When In₀.₅Ga₀.₅As(110) slab, initially bare, with Cl surface coverage of 1.4 atoms per square nanometre (surface unit cell of 1.46 nm²) is calculated with r²SCAN+rVV10 (remark: a rebuilt layer, which a real surface needn't reach; from a provisional projection; the alloy is an ordered stand-in), the mean ICOHP of the intact back bonds to As before the modification (surface Ga bonded to 1 Cl of the added atoms) is -5.12 eV and the mean ICOHP of the intact back bonds to As after the modification (surface Ga bonded to 1 Cl of the added atoms) is -4.79 eV.

When an O atom (bonded to 4 Zn; 3.01 Å from the defect) at an O vacancy (charge +2; the missing O was bonded to 1 Ga and 2 Zn; nearest metals Zn at 2.3 Å, Zn at 2.4 Å, Ga at 2.5 Å, Zn at 2.9 Å and Ga at 3.0 Å) in a-InGaZnO (In:Ga:Zn = 1:3:6) is calculated with HSE06 on r²SCAN geometries (remark: such values missed their lab check; a learned potential made the glass), the quadrupole coupling C_Q of ¹⁷O is 2.20 MHz.

When the band of the umbrella of CH3 bonded to O (2 modes per cell) at the reacting site after the step N-H* + Si(nPr)(OMe)3 → N-Si(nPr)(OMe)2* + MeOH on β-Si₃N₄(0001) with NH₂ and NH coverages of 6.0 and 6.0 nm⁻² (1.5 nm² supercell) is calculated with DFT (PBEsol) (remark: not checked against measurements; the product may have lower forms; rough, from few k-points), the infrared intensity (per cell, summed over both in-plane directions) is 3.9 km/mol.

When an orthorhombic (Pca2_1) Hf₀.₅Zr₀.₅O₂(001) ferroelectric capacitor with Ta-terminated TaN(111) electrodes at zero bias (8 cation planes thick, ordered alloy, rock-salt TaN strained to fit the film, abrupt single-domain model, polarization counted from cubic fluorite, with 1 O added for each outermost cation at its top interface, polarized toward the top interface) is calculated with LDA on r²SCAN+rVV10 geometries (remark: not checked against measurements; an electrode reconstructed), the out-of-plane electric field in the film (negative if it opposes the polarization) is -1.0 MV/cm.